compound  space group  case  method  remark  result
the aqueous cleavage of the Sn-O bond of Sn(OH)F2-OSn(OH)3 (a cluster model of SnO2) by F⁻  -  3 further explicit waters, etchant at 1 mol/L, a path on which the metal first binds the new group  PBE0-D3(BJ)/SMD//B3LYP-D4  this method missed its lab check; the vibrations don't confirm a saddle; includes the metal's uptake of water; the metal may hold too few waters; forms with a further bridge, which can be much lower, were left out  Gibbs energy of activation for TS1 measured from the separated reactants (Sn-F formation and H transfer, 25 °C) -83.9 kJ/mol
F on O's site in amorphous In-Ga-Zn oxide (In:Ga:Zn = 2:3:1)  -  mean over sites  DD-PBE0  a learned potential made the glass; not checked against measurements; some of its traps are shallow in r2SCAN, and may ionise in a larger cell  trap depth E_c − E_t (1+/1−) -0.28 eV
amorphous Al2O3 between TiN(001) electrodes  -  O atom (bonded to 3 Al at 1.77 to 1.87 Å; 3.3 Å from the defect's centre; 5.4 Å into the amorphous Al2O3 from the electrode's outer plane) at an O vacancy (2.2 Å into the amorphous Al2O3 from the electrode's outer plane) in a stack  r²SCAN  one small model of the interface; the stack has a lower, rebuilt form  ground-state net Bader charge on the oxygen atom -1.71 e; number of extra electrons on the core-ionised atom in bands within approximately 1 eV of the Fermi level 0.01
monoclinic hafnium oxide  P2₁/c, no. 14  hydrogen–barium complex (Hᵢ–Ba_Hf), net spin 1 μB at charge 0 and 0 μB at charge -1, in a metastable form at charge -1  HISS  one charge is never the lowest (negative U); such barriers missed their lab check, and real ones can be far lower  classical electron capture barrier at charge 0 from the configuration coordinate diagram 1.09 eV; electron capture barrier from Marcus theory (initial charge state 0) 1.56 eV
a-InZnO (In:Zn = 2:1)  -  O atom (bonded to 2 In and 2 Zn; 3.89 Å from the defect) at an O vacancy holding one H (charge +1; as H on metal; the missing O was bonded to 3 In and 1 Zn; nearest metals In at 2.1 Å, In at 2.2 Å, In at 2.5 Å, Zn at 2.7 Å and In at 3.6 Å)  HSE06 on r2SCAN geometries  such values missed their lab check; a learned potential made the glass; includes a lasting rearrangement of the glass  C_Q (e²qQ/h) of ¹⁷O -1.09 MHz
cubic-phase TaN (100) surface, bare before adsorption, with 20.8 × 10¹⁴ F atoms/cm² adsorbed  -  removal of one surface atom as TaF2(g), 0.77 nm² cell  RPBE//r2SCAN+rVV10  not checked against measurements; a rebuilt layer, which a real surface needn't reach; an upper bound; r2SCAN+rVV10's magnetism here may be an artefact; the slab may be too thin; the starting surface has a lower form  minimum removal energy over the sites sampled, any ligands coming from the surface 4.37 eV
amorphous mixed oxide of indium, gallium and zinc in the atomic proportions 1:3:6  -  Zn atom (bonded to 4 O at 1.93 to 2.03 Å), defect-free, quenched sample 6  HSE06 on r2SCAN geometries  such values missed their lab check; a learned potential made the glass  C_Q(⁶⁷Zn) 26.8 MHz
a-InGaO (In:Ga = 1:5)  -  O atom (neighbours Ga at 1.91 Å (which has 5 O), Ga at 2.02 Å (5 O), In at 2.05 Å (6 O), In at 2.23 Å (6 O)), defect-free, quenched sample 3, 1 eV broadening, energy scale calibrated to ZnO's measured peak  LAK with a full core hole on r2SCAN geometries  not checked against measurements; a learned potential made the glass  cross section at the 1st of 3 maxima in the O K-edge NEXAFS spectrum 1.00 Mb; peak absorption cross section at the oxygen K edge (2nd peak out of 3) 0.70 Mb; O K-edge XANES peak cross-section (peak 3 of 3) 0.84 Mb
alpha-Al2O3  R-3c  N on O's site, net spin 0 μB at charge +3 and 1 μB at charge +2  DD-r2SCAN + one-dimensional multiphonon theory with HSE06 coupling  it has rearranged away from the named sites; a lower electronic state was found; from an extrapolated curve; other routes probably dominate; such values missed their lab check badly, and real capture can be far faster  σ_n (direct multiphonon, 300 K, q = +3) 7.7e-17 cm²
gaseous Ni(CO)2(py)  -  name: dicarbonyl(pyridine)nickel  G0W0@ωB97X-D3(BJ)//ωB97X-D3(BJ)  not checked against measurements  IE of occupied level 7, numbered from the top with degenerate levels merged 11.9 eV; IE of occupied level 8, numbered from the top with degenerate levels merged 13.7 eV; IE of occupied level 9, numbered from the top with degenerate levels merged 13.8 eV; IE of occupied level 10, numbered from the top with degenerate levels merged 14.5 eV; IE of occupied level 11, numbered from the top with degenerate levels merged 14.6 eV; IE of occupied level 12, numbered from the top with degenerate levels merged 14.8 eV
reaction TiCpCl3* → TiCl3* + (Cp)* on Al-terminated Al3Ti(110) precovered with 2.9 CH3CH(CH2)CH3 per nm²  -  1.4 nm² cell  rev-vdW-DF2  the barrier may be too high, as the path starts above the reactants' lowest state; the layer rearranges into a higher form than its reference, and a lower one may exist; the search may have missed a lower arrangement of the layer  stretched Ti-C bond length in the TS geometry (bond breaking) 2.96 Å; magnitude of the TS imaginary frequency with the slab atoms held fixed 51 cm^-1; zero-point energy contribution to the forward activation barrier -0.07 eV
beta-silicon nitride  -  niobium substitutional on silicon (Nb_Si), charge 0, spin 1/2, about Cs symmetry  PBEsol on HSE06 geometries  -  integrated spin density summed over all N sites 0.23 electrons; integrated spin density summed over all Nb sites 0.64 electrons; integrated spin density summed over all Si sites 0.12 electrons
tungsten carbide  P6̄m2, no. 187  antimony interstitial (Sbᵢ)  PBEsol on r2SCAN geometries  not checked against measurements; it pushes an atom of C off its site  E_sol(Sb) vs. bulk Sb 12.80 eV
4H-silicon carbide  -  complex of a vanadium substitutional on silicon and a beryllium substitutional on silicon, 4H polytype, charge -2, spin 1/2, on the hexagonal site of Si and the quasi-cubic site of Si, about Cs symmetry, nucleus: Si with 4 C at 1.85 to 1.89 Å, 2.96 Å from the atom with the most spin, mean of 2 alike  DD-PBE0 on HSE06 geometries  -  N↑ − N↓ in the atom's Voronoi cell 0.007 electrons
ordered Ga₀.₈₇₅Al₀.₁₂₅As  F4̄3m, no. 216  bismuth substitutional on gallium (Bi_Ga), an ordered alloy, on the 4a site with 4 As neighbours at a mean 2.46 Å  HSE06  -  shortest Bi–As bond length, q = +2 2.66 Å; Bi off-site displacement, q = +2 0.04 Å; shortest Bi–As bond length, q = +1 2.71 Å; Bi off-site displacement, q = +1 0.03 Å; shortest Bi–As bond length, q = 0 2.75 Å; Bi off-site displacement, q = 0 0.26 Å
indium phosphide  -  phosphorus–magnesium complex (P_In–Mg_In), charge +1, atom: Mg with 4 P at 2.48 to 2.63 Å, part of the defect  HSE06 ΔSCF on r2SCAN geometries  such values missed their lab check, which had only other elements; one k-point can split like atoms by about 0.3 eV; the frozen core may make Mg's shifts 10 to 20% too large  Mg 2p core-level binding energy shift relative to substitutional Mg on the In site in charge state -1 0.70 eV
diamond cubic Si  Fd-3m  In on Si's site next to interstitial Ni, charge 0, spin 1/2, about Cs symmetry, nucleus: Si with 4 Si at 2.33 to 2.45 Å and 1 Ni at 2.37 Å, 2.37 Å from the atom with the most spin, mean of 2 alike  r2SCAN on HSE06 geometries  the isotropic part lacks core polarization  A_iso(²⁹Si) 11.6 MHz; anisotropic ²⁹Si hyperfine constant b (A∥ = a + 2b) 1.18 MHz
a-InGaZnO₄ (6.9 OH/nm²)  -  band of the antisymmetric Zn-O stretch of O bonded to Hf and two Zn (one mode per cell) at the reacting site after the step O-H* + O-HfCl3* → (O)2HfCl2* + HCl (earlier: HfCl4 binds at O-H and loses Cl as HCl), 1.2 nm² cell  PBEsol  one small patch, and a learned potential made the glass; the product may have lower forms  average interatomic distance in the bonds that stretch 1.961 Å
3-atom palladium cluster supported on monolayer HfS₂ in the 1T phase  -  lowest form found, unreacted with the surface  rev-vdW-DF2  the same calculation in r2SCAN+rVV10 missed its lab check; rests on an intact structure that is metastable against reacting with the surface  detachment energy of one atom to an isolated adatom 0.00 eV
amorphous In-Ga oxide (In:Ga = 1:2)  -  O atom (bonded to 1 In and 2 Ga; 3.32 Å from the defect) at an O vacancy (charge 0; the missing O was bonded to 1 In and 2 Ga; nearest metals Ga at 1.6 Å, In at 1.7 Å, Ga at 1.9 Å, Ga at 3.0 Å and Ga at 3.4 Å)  r²SCAN  not checked against measurements; a learned potential made the glass; with the core hole its sign may differ  initial-state O 1s core-level binding energy shift relative to the O average in the defect-free film 0.22 eV; initial-state contribution to the O 1s binding energy shift, referenced to the same atom with no defect present -0.10 eV
ordered Hf₀.₅Zr₀.₅O₂  Pc, no. 7  titanium–lanthanum complex (Ti_Hf–La_Zr), polar orthorhombic phase, Hf and Zr in alternate (001) planes, charge -2, spin 1/2, about C1 symmetry, nucleus: Ti with 7 O at 1.92 to 2.48 Å, part of the defect and with the most spin  r2SCAN on HSE06 geometries  transition-metal guests' couplings missed their lab check; much of the isotropic part may be the PAW potential's error; the orbital term is left out, and may be large; in a test radical the isotropic part was over 25% off the all-electron value  ⁴⁷Ti isotropic hyperfine coupling constant 26.9 MHz
gallium nitride  -  beryllium–boron complex (Be_Ga–B_Ga), charge 0, Cs symmetry, local vibrational mode: the 11th highest of 11, in a phonon gap  r²SCAN  its lab check passed, but had no case like this  harmonic wavenumber 359 cm^-1; ω_harm (defect B: ¹¹B → ¹⁰B) 361 cm^-1; harmonic LVM frequency for ¹⁵N instead of ¹⁴N at one nitrogen located 1.60 Å from the defect boron 353 cm^-1
the aqueous cleavage of the Si-N bond of Si(NH2)2(OH)-N(SiH3)2 (a cluster model of silicon nitride) by HF2⁻ with NH4⁺  -  3 further explicit waters, etchant at 1 mol/L, its parts already together, an alternative to the lowest path found, associative path  ωB97M-V/C-PCM//B3LYP-D4  this method missed its lab check; ωB97M-V's Si-N barriers are far below those from measured etch rates  activation free energy at 25 °C (largest rise from the reactants or any earlier minimum) 94.7 kJ/mol
all-amorphous HfO₂-on-InGaZnO₄ stack  -  O atom (bonded to 3 Hf at 2.00 to 2.21 Å; 1.8 Å from the defect's centre; 1.8 Å into the amorphous HfO2 from the interface) at an O vacancy (charge +2; 1.8 Å into the amorphous HfO2 from the interface) in a stack  r2SCAN ΔSCF on HSE06 geometries  atoms' shifts narrowly missed their lab check; one small model of the interface  defect-induced shift in the O 1s binding energy of the same atom 1.01 eV
oxidative attack of aqueous H₂O₂, together with NH₃, on the Ge–Si bond of the SiGe model cluster GeH(SiH₃)₂-SiH₃  -  3 further explicit waters, etchant at 1 mol/L, its parts already together, multistep oxidation  r2SCAN-D4/SMD//B3LYP-D4  this method missed its lab check  ΔG of the reactant complex vs. separated reactants (25 °C) 33.0 kJ/mol; activation free energy from the separated reactants to the first transition state (Si–O bond formation) at 25 °C 56.4 kJ/mol; relative Gibbs energy of the intermediate (bond unbroken, 25 °C, separated reactants = 0) 48.0 kJ/mol; Gibbs energy of the second transition state relative to the separated reactants (Ge-O forms, Ge-Si breaks, O-O breaks and 2 H transfers, 25 °C) 48.1 kJ/mol; ΔG of the product complex vs. separated reactants (25 °C) -380.7 kJ/mol
ordered In₀.₂₅Al₀.₇₅P  P4̄3m, no. 215  copper substitutional on aluminum (Cu_Al), an ordered alloy, with the pure elements as reservoirs  r2SCAN with HSE06 band edges + a polaron self-interaction correction  not checked against measurements  formation energy with the Fermi level at midgap 2.54 eV; equilibrium charge state for a mid-gap Fermi level -1 e
a shorted capacitor of polar (Pca21) Hf0.5Zr0.5O2 (001) between W(110) electrodes  -  8 cation planes thick, ordered alloy, bcc W strained to fit the film, abrupt single-domain model, polarization counted from cubic fluorite, with 1/2 O removed for each outermost cation at its top interface, at the bottom electrode  PBEsol on r2SCAN+rVV10 geometries  the same calculation in r2SCAN+rVV10 missed its lab check; includes any change in the interface's bonding  Δφ_Bn on switching P from pointing toward the electrode to pointing away from it -0.52 eV
nickel disilicide  Fm3̄m, no. 225  Ti impurity, rich limits set by the pure elements or spontaneous vacancies, ignoring other compounds  RPBE on r2SCAN geometries  not checked against measurements; this route is in doubt  equilibrium E_a for interstitial diffusion from the ground-state site, Ni-rich 4.81 eV; equilibrium E_a for interstitial diffusion from the ground-state site, Si-rich 4.35 eV
reaction Ru(C6H6)(chd)* → Ru(cyclo[CCHCHCHCHCH])(chd)* + H* on Ru(10-15)  -  chd: 1,3-cyclohexadiene  r2SCAN+rVV10//rev-vdW-DF2  the same calculation in rev-vdW-DF2 missed its lab check; an adsorbate's ring lies on the surface, and has nearly left its metal  activation barrier relative to the adsorbed reactant 0.24 eV
alpha-quartz silica  -  gallium–carbon complex (Ga_Si–C_Si), in its lowest form at each charge  r²SCAN  its two charges lie on unlike sites or axes; not checked against measurements  trap level E_t − E_v (0/1−) 1.34 eV; pressure coefficient of ε(0/-1) − E_V -100 meV/GPa; rate of change with pressure of E_C − E_T for the (0/-1) level 193 meV/GPa
CH3CH(CH3)NCHCNCH(CH3)CH3 adsorbed on Co/Si-terminated CoSi2(110)  -  -  RPBE//rev-vdW-DF2  the same calculation in rev-vdW-DF2 missed its lab check  ΔE_form with CH₄, NH₃ and H₂ gases as the energy reference 9.05 eV
amorphous In-Ga-Zn oxide (In:Ga:Zn = 2:1:3)  -  O atom (bonded to 1 In and 3 Zn; 2.00 Å from the defect) at interstitial H (charge +1; as a hydroxyl; nearest metals In at 2.5 Å, Zn at 2.6 Å, In at 2.6 Å, Zn at 2.7 Å and Zn at 2.8 Å)  r²SCAN  not checked against measurements; a learned potential made the glass; without the cell's charged background, about 0.2 eV higher per unit of positive charge; with the core hole its sign may differ  initial-state O 1s core-level binding energy shift relative to the O average in the defect-free film -0.17 eV; initial-state contribution to the O 1s binding energy shift, referenced to the same atom with no defect present 0.12 eV